r²SCAN run on Mg2Pt2ZnSi (space group Ibam) finished: reflectance (450 nm) = 63 %, reflectance (550 nm) = 66 %, reflectance (633 nm) = 68 %, reflectance (650 nm) = 67 %
r²SCAN run on orthorhombic GaCuLa (space group Pnma) finished: reflectance (450 nm) = 60 %, reflectance (550 nm) = 56 %, reflectance (633 nm) = 55 %, reflectance (650 nm) = 56 %
r²SCAN run on monoclinic Al2Au4Ag3 (space group C2/m) finished: reflectance (450 nm) = 61 %, reflectance (550 nm) = 72 %, reflectance (633 nm) = 77 %, reflectance (650 nm) = 78 %
r²SCAN run on tetragonal SnNb5B2 (space group I4/mcm) finished: reflectance (450 nm) = 47 %, reflectance (550 nm) = 50 %, reflectance (633 nm) = 54 %, reflectance (650 nm) = 54 %
r²SCAN run on Ca5AuSn4 (space group P4/mmm) finished: reflectance (450 nm) = 40 %, reflectance (550 nm) = 61 %, reflectance (633 nm) = 69 %, reflectance (650 nm) = 70 %
r²SCAN run on hexagonal Al2Zn3Ca (space group P6/mmm) finished: reflectance (450 nm) = 69 %, reflectance (550 nm) = 70 %, reflectance (633 nm) = 66 %, reflectance (650 nm) = 66 %
r²SCAN run on hexagonal Co3Hf2Si (space group P63/mmc) finished: reflectance (450 nm) = 53 %, reflectance (550 nm) = 55 %, reflectance (633 nm) = 59 %, reflectance (650 nm) = 59 %
r²SCAN run on monoclinic Al2ZnMg2 (space group C2/c) finished: reflectance (450 nm) = 80 %, reflectance (550 nm) = 78 %, reflectance (633 nm) = 78 %, reflectance (650 nm) = 77 %
r2SCAN+rVV10 run on KAuTe (space group P63/mmc) finished: reflectance (450 nm) = 26 %, reflectance (550 nm) = 24 %, reflectance (633 nm) = 23 %, reflectance (650 nm) = 23 %
r²SCAN run on monoclinic In3Sr2Ge2 (space group C2/m) finished: reflectance (450 nm) = 62 %, reflectance (550 nm) = 62 %, reflectance (633 nm) = 60 %, reflectance (650 nm) = 60 %
r²SCAN run on hexagonal Al6ScLa (space group P-6m2) finished: reflectance (450 nm) = 61 %, reflectance (550 nm) = 64 %, reflectance (633 nm) = 62 %, reflectance (650 nm) = 61 %
r²SCAN run on Ba2MgPd2 (space group C2/m) finished: reflectance (450 nm) = 40 %, reflectance (550 nm) = 45 %, reflectance (633 nm) = 46 %, reflectance (650 nm) = 46 %
r²SCAN run on tetragonal Rh2KAs2 (space group I4/mmm) finished: reflectance (450 nm) = 44 %, reflectance (550 nm) = 41 %, reflectance (633 nm) = 35 %, reflectance (650 nm) = 34 %
r²SCAN run on tetragonal Zn7AuBa2 (space group P-4m2) finished: reflectance (450 nm) = 64 %, reflectance (550 nm) = 68 %, reflectance (633 nm) = 69 %, reflectance (650 nm) = 69 %
r²SCAN run on hexagonal Co5Si3 (space group P63/mcm) finished: reflectance (450 nm) = 43 %, reflectance (550 nm) = 47 %, reflectance (633 nm) = 50 %, reflectance (650 nm) = 50 %
r²SCAN run on hexagonal Rh6ScGeP3 (space group P-6) finished: reflectance (450 nm) = 48 %, reflectance (550 nm) = 51 %, reflectance (633 nm) = 51 %, reflectance (650 nm) = 50 %